{"compound": "YTiAl2O6", "space_group": "R3, rhombohedral", "system": "Pb_Al center (site 1 of 2), 25% Pb-doped", "method": "TASK", "remark": "doubtful: the cells may differ in a second way, such as a distortion that only some of them made, so their differences needn't come from the stated change", "calculated largest Eg near the Fermi energy [eV]": 2.378, "calculated energy gap between occupied and unoccupied states [eV]": 0.860}